1. aluminum nitride (AlN) (P63mc), B4 structure, stretched in the [2-1-10] direction, other stresses relaxed to a constant 2 GPa hydrostatic tension, stress and strain as increments from the hydrostatic state: r²SCAN shortest Al–N bond length at peak stress among bonds present in the unstrained crystal 1.9 Å, length of the longest original Al–N bond at the stress maximum 2.01 Å